Computed values

compound, case, functional, remark, result
single C atom on free-standing 1L h-BN with a 5-7-7-5 Stone–Wales defect, "the relaxed defect's two sides differ, and one is called the upper, where it lands from above", r2SCAN+rVV10, bonds of the sheet break open; the atom heals the defect, "total magnetic moment 0.00 μ_B; largest opposing on-site moment, absolute value inside the PAW augmentation sphere 0.18 μ_B; magnitude of the largest atomic moment in its PAW sphere 0.32 μ_B"
N_O defect near the interface between amorphous Al2O3 and the amorphous In3GaZn2O8 beneath it, "5.3 Å into the amorphous Al2O3 from interface 1, at a site bonded to 4 Al", HSE06, one site in one model, "total spin moment in charge state -1 0.00 μ_B; nearest-neighbour distance of the N atom (N–Al), q = -1 1.801 Å; q_IAO(N), charge state -1 -1.16 e"
an O vacancy with added H near the interface of monoclinic HfO2(001) on amorphous SiO2, 5.9 Å into the monoclinic HfO2 from interface 1, HSE06, one site in one model; the passivant doesn't stay bonded at the defect; its depth differs with its charge, "total spin moment in charge state +2 1 μ_B; nearest-neighbour distance of the H atom (H–O), q = +2 0.972 Å; q_IAO(H), charge state +2 0.37 e; max. Hirshfeld spin per atom (Hf, q = +2) 0.31 μ_B"
SiO2/Si(001) (model 2), "Si dangling bond (backed by three Si, a model of the Pb1 centre) with added H near the interface, 1.1 Å into the Si from interface 2", HSE06, one site in one model, total spin moment in charge state 0 0.00 μ_B